Computed values

compound & space group & method & result \\
\hline
Ba₂CuS₂Cl₂ & I4/mmm & r2SCAN+rVV10 & formation energy from the elements -2.05 eV/atom \\
Sc₂ZrP₂H₂ & R3̄m & a learned potential, which relaxed it where DFT didn't & V (MLIP-relaxed) 14.32 Å3/atom; energy of formation from structural optimisation using only a machine-learning force field -1.184 eV/atom; ΔE_hull from MLFF-only structural relaxation 31 meV per atom \\
Pb₃TeO₄I₂ & Amm2 & DFT (r2SCAN) & r2SCAN high-frequency relative permittivity 6.11 \\
Cd2InAsTe & R3m & r2SCANh & formation energy from the elements -0.25 eV/atom \\
RhBeB & Pmn2₁ & DFT (r2SCAN) & ρ_calc 6.92 g/cm3; decomposition energy (negative if stable) 165 meV per atom; cohesive energy 5.44 eV/atom; density of states at the Fermi energy 0.03 per eV per atom \\
Na2Sr2TeS4 & C2/m & r2SCAN, of the electrons alone, at long wavelengths & optical index n 2.302; refractive index anisotropy (Δn) 0.567 \\
CaTe₃ & Im3̄m & r2SCAN+rVV10 & lowest of the three principal plasma energies 7.46 eV; fraction of incident solar radiation absorbed by a flat surface 14 %; plasmonic quality factor −ε1/ε2 at 633 nm 10.52; R(633 nm) 95 %; luminous transmittance in daylight (10 nm film) 79 %; polarised reflectance contrast ΔR at 633 nm 0 points \\
sodium monosulfide & R3m & r2SCAN+rVV10, for one domain at 0 K & absolute value of the piezoelectric charge constant d33 along the c axis 24.8 pC/N \\